Simulation summary

BiCu2O2(AsO4) in Pnma / DFT (r2SCAN) / As a-axis RMS displacement at 298 K 0.077 angstrom / √⟨u_b²⟩ of As at 298 K 0.070 angstrom / 298 K rms displacement ⟨u_c²⟩^(1/2) of arsenic atoms 0.075 angstrom / O a-axis RMS displacement at 298 K 0.100 angstrom / √⟨u_b²⟩ of O at 298 K 0.096 angstrom / 298 K rms displacement ⟨u_c²⟩^(1/2) of oxygen atoms 0.098 angstrom
NaErCl4 in P2/c / r²SCAN and r²SCAN+rVV10 / maximum polar-mode LO frequency ω_LO 315 cm-1